We ran PBEsol on tetragonal ordered CdS<sub>0.25</sub>Se<sub>0.5</sub>Te<sub>0.25</sub> (P4/mmm) and found that its V/N is 22.9 Å3/atom.
When tetragonal Ag<sub>7</sub>Al (I4/mmm) is calculated with HSE06, the computed energy gap is 0.00 eV.
When ScCuO3 (R-3c) (on the lattice of GdCuO3) is calculated with PBEsol+U, the near-Fermi-level density of states (DOS, window half-width ≈ 0.2 eV) is 0.320 states/eV per atom.
When tetragonal La<sub>2</sub>Al<sub>4</sub>Si<sub>4</sub>ON (P4/mmm) is calculated with r2SCAN (remark: doubtful: it relaxed to a cell whose proportions differ from the given one's by over 8%), the computed energy gap is 0.00 eV.
When rhombohedral ordered Sc<sub>2</sub>Cd<sub>0.5</sub>Zn<sub>0.5</sub>Cu (R-3m) is calculated with PBEsol, the near-Fermi-level density of states (DOS, window half-width ≈ 0.2 eV) is 0.883 states/eV per atom, the Voigt–Reuss–Hill shear modulus is 38.44 GPa, the Young's modulus (Voigt–Reuss–Hill average) is 100.6 GPa, the elastic stiffness c11 is 149.9 GPa, the elastic stiffness c12 is 62.95 GPa and the elastic stiffness c13 is 50.92 GPa.
When Pd4In3 (I4/mmm) (on the lattice of Ag4In3) is calculated with SOGGA11 (remark: doubtful), the near-Fermi-level density of states (DOS, window half-width ≈ 0.2 eV) is 0.476 states/eV per atom.
When triclinic V<sub>2</sub>AgO<sub>6</sub> (P-1) is calculated with PBEsol, the highest spin moment of any atom is 0.413 μB.
When AgGaCl4 (P-1) is calculated with HSE06+D3(BJ), the computed energy gap is 4.64 eV.
We ran SevenNet-0 (machine-learned potential) on rhombohedral MgMoN<sub>2</sub> (R-3m) and found that its Voigt–Reuss–Hill shear modulus is 92.16 GPa, its Young's modulus (Voigt–Reuss–Hill average) is 252.2 GPa, its elastic stiffness c11 is 401.8 GPa, its elastic stiffness c12 is 243.1 GPa, its elastic stiffness c13 is 267.1 GPa and its elastic stiffness c33 is 568.0 GPa.
We ran r2SCAN on orthorhombic HfMnCoPt (Pmmm) (-0.5% biaxial strain in the (001) plane) and found that its near-Fermi-level density of states (DOS, window half-width ≈ 0.2 eV) is 0.411 states/eV per atom, its mean carrier speed at the Fermi energy is 4.409 10⁵ m/s, its spin polarisation near the Fermi level is -71.57 % and its highest spin moment of any atom is 3.615 μB.
We ran PET-OMat-S (machine-learned potential) on tetragonal Fe<sub>5</sub>Pt<sub>4</sub>Co (P4/mmm) and found that its V/N is 13.5 Å3/atom.
We ran PBEsol on orthorhombic ordered HgSe<sub>0.125</sub>Te<sub>0.875</sub> (Pmm2) (+1.2% biaxial strain in the (001) plane) and found that its strain energy is 0.952 meV/atom and its mean biaxial stress (tension positive) is 0.403 GPa.
We ran CHGNet 0.3.0 (machine-learned potential) on orthorhombic Mn<sub>2</sub>CoSi<sub>3</sub> (Cmmm) (remark: doubtful: it relaxed to a cell whose proportions differ from the given one's by over 8%) and found that its V/N is 13.4 Å3/atom.
When rhombohedral Ti<sub>3</sub>O (R32) (at 8 GPa) is calculated with MS-PBEl, the near-Fermi-level density of states (DOS, window half-width ≈ 0.4 eV) is 0.649 states/eV per atom.
When tetragonal ZnPb<sub>4</sub>S<sub>2</sub>Se<sub>3</sub> (I-4m2) is calculated with r2SCAN, the ΔE<sub>f</sub> is -0.48 eV/atom.
When monoclinic Cu<sub>2</sub>ZnGa<sub>2</sub>S<sub>5</sub> (Cm) is calculated with PBEsol, the ΔE<sub>f</sub> is -0.64 eV/atom.
We ran r2SCAN on orthorhombic Cr<sub>2</sub>Ir (Cmcm) (+1.5% biaxial strain in the (001) plane) and found that its distance from Cr to its farthest first-shell neighbor is 2.898 Å and its perpendicular strain ε<sub>⊥</sub> along the (001) normal is -1.316 %.
When cubic Mn<sub>3</sub>B<sub>7</sub>O<sub>13</sub>Br (spins parallel) is calculated with r2SCAN, the highest spin moment of any atom is 4.173 μB.
When CaCu4As2 (R-3m) is calculated with PET-OMat-S (machine-learned potential), the V/N is 16.2 Å3/atom.
We ran PET-OMAD-S (machine-learned potential) on Zr2Pd2InBi (I-42d) and found that its ΔE<sub>f</sub> is -0.62 eV/atom.
When hexagonal Sn<sub>2</sub>GeC (P-6m2) is calculated with PET-OMAD-S (machine-learned potential), the ΔE<sub>f</sub> is 0.62 eV/atom.
When Mg2PtO4 (Cmmm) is calculated with MACE-MPA-0 (machine-learned potential), the lowest zone-center optical phonon frequency (negative if imaginary) is 127.1 cm⁻¹.
We ran LDA on NpNi2Ge2 (I4/mmm) and found that its near-Fermi-level density of states (DOS, window half-width ≈ 0.4 eV) is 1.896 states/eV per atom and its highest spin moment of any atom is 3.481 μB.
We ran rev-vdW-DF2 on Se (C2221) (-1% uniaxial strain along [010]) and found that its hole eff. mass (directional harmonic avg.) is 0.759 m0, its strain energy is 0.058 meV/atom and its uniaxial stress (tension positive) is -0.062 GPa. Experimentally, unstrained Se (trigonal, P3121) has a hole mass of 1.4 m_e (density-of-states).